compound & symmetry & system & functional & remark & result \\
\hline
tetragonal In4NPAs2 & No. 111 & - & HSE12s & - & V/N 23.8 Å3/atom \\
InGaAlAs3 & P3m1 & - & PET-MAD-S 1.6+D3(BJ) (machine-learned potential) & - & V/N 24.3 Å3/atom \\
Cu2CdGeS2Se2 & Fmm2 & -1.2% biaxial strain in the (001) plane & SCAN+rVV10 & - & energy relative to the unstrained structure 2.105 meV per atom; average in-plane stress (σ_xx + σ_yy)/2 (tensile > 0) -1.007 GPa \\
orthorhombic AgBC4P2N2 & No. 35 & - & PBEsol & doubtful: the cell and its end members may not have kept one structure & mixing enthalpy with respect to P-43m AgBC4N4 and P-43m AgBC4P4 -33.81 meV per atom \\
rhombohedral RbYTe2 & No. 160 & - & PBEsol & without LO-TO splitting & highest optical phonon frequency at Γ 182 cm-1 \\
trigonal Zr3SSe5 & No. 156 & fixed Sn3SSe5 cell & HSE06+D3(BJ) & - & theoretical lowest direct band-gap energy E_dir 1.702 eV \\
trigonal KRb3Tl4S4 & No. 156 & - & PBEsol & - & elastic constant C33 26.73 GPa; elastic constant C44 9.73 GPa; Γ-point frequency of the computational cell's topmost phonon branch 217.3 cm-1; mixing enthalpy with respect to P3m1 RbTlS and P3m1 KTlS 0.431 meV per atom; Poisson's ratio (Hill) 0.296; aggregate compressional wave velocity V_P 2.319 km s⁻¹ \\
Ta2WSnTe8 & P3m1 & - & HSE06 & - & average DOS within approximately ±0.4 eV of the Fermi level 0.461 states/eV per atom \\
triclinic Tl2SeSO5 & No. 1 & - & GW (G₀W₀@HSE06) & - & theoretical lowest direct band-gap energy E_dir 5.684 eV \\
trigonal GeSn2Te3 & No. 164 & - & HSE06 & - & theoretical electronic band gap 0.30 eV \\
tetragonal RbNa2OCl & No. 127 & - & RS-DDH & - & threshold energy for strong absorption (10 per micrometer) 5.302 eV; reflectance R at λ = 589 nm 5.037 %; refractive index n (λ = 589 nm) 1.579; extinction coefficient at 589 nm 0.000; refractive index n (λ = 193 nm) 1.675; extinction coefficient at 193 nm 0.246 \\
orthorhombic TaNb2Mo3 & No. 38 & - & PET-MAD-S 1.6 (machine-learned potential) & - & B_0 155 GPa \\
trigonal NaLi2AcP2 & No. 164 & - & r2SCAN+D3(BJ) & - & ε_s 21.0 \\
hexagonal RbYS2 & No. 194 & - & HSE06 & - & lowest zone-center optical phonon frequency (negative if imaginary) 45.35 cm-1 \\
orthorhombic TaNb2N5 & No. 36 & - & PBEsol & - & theoretical electronic band gap 0.85 eV \\
trigonal ScAl2Si2 & No. 164 & - & r²SCAN & - & (ρλ)_c 131.4 10⁻¹⁶ Ω m² \\
tetragonal GdIrSi3 & No. 107 & - & r²SCAN & - & formation enthalpy -0.83 eV atom⁻¹ \\
rhombohedral In3AlN2As2 & No. 160 & - & LDA & - & average DOS within approximately ±0.2 eV of the Fermi level 0.096 states/eV per atom \\
K4H3F & I4/mmm & at 3 GPa & r²SCAN & without LO-TO splitting & highest optical phonon frequency at Γ 748 cm-1 \\
monoclinic Al3InP4 & No. 8 & - & PBEsol & - & formation enthalpy -0.47 eV atom⁻¹ \\
orthorhombic KTlInTaSe4 & No. 23 & - & PBEsol & - & B_0 21 GPa \\
tetragonal MoB (molybdenum monoboride) & No. 141 & - & HSE12 & - & lowest zone-center optical phonon frequency (negative if imaginary) 171.2 cm-1 \\
PbN3Cl & P21/m & +1.6% uniaxial strain along [001] & r²SCAN & - & a-axis lattice constant 5.409 Å; cell length b 4.210 Å; length of lattice vector c 7.720 Å; ρ 5.474 g/cc; mean NN distance 1.844 Å; min. Cl–1NN distance 2.959 Å \\
orthorhombic WP2 (tungsten diphosphide) & No. 71 & - & HSE06 & - & average DOS within approximately ±0.2 eV of the Fermi level 0.361 states/eV per atom \\